Q: What does r²SCAN+rVV10 give for Bi_4 cluster on Si(111):H with each top-layer Si atom bonded to one H (lowest-energy flat-lying configuration) (remark: the flat form isn't level)?
A: The shortest Bi-Bi distance within the cluster is 2.93 Å, the shortest distance to a surface H atom is 3.02 Å, the net Bader charge on the cluster is 0.11 e, the net Hirshfeld spin moment on the cluster is 0.0 μB and the adhesion energy against the free cluster frozen in this shape (positive if bound) is 0.52 eV.